DFT results

We ran LAK on r2SCAN geometries on an O atom (bonded to 1 In and 2 Ga at 1.83 to 2.19 Å) in amorphous InGaZnO4 with a low mass density of 5.53 g cm⁻³ (non-defective cell, melt-quench realization 3) (remark: such values missed their lab check; a learned potential made the glass) and found that its quadrupole coupling C_Q of ¹⁷O is 4.53 MHz.